Q: What does PBEsol give for Chevrel-phase NpMo₆Se₈?
A: The a-axis lattice constant is 9.250 angstrom, the lattice parameter c is 11.85 angstrom, the density ρ is 8.198 g/cm^3, the mean NN distance is 2.543 angstrom, the d_min(Se–first shell) is 2.503 angstrom and the maximum first-shell bond length around selenium is 2.995 angstrom.
Experiment gives it a = 9.45, c = 11.91 Å (rhombohedral, hexagonal axes).